Computed values

Formula; Symmetry; Case; Functional; Result
NbZrCN; P4mm; biaxial ε_∥ = +3%, (001) plane; r2SCAN meta-GGA; density of states within about 0.4 eV of the Fermi level 0.394 states/eV per atom
Cu5Co; P4/mmm; -; RPBE; formation energy 0.07 eV/atom